Na2ThF6 [P321, #150], (10-10)-oriented surface, 10.4 Å thick
functional: r2SCAN+SOC
calculated band gap E_g: 7.17 eV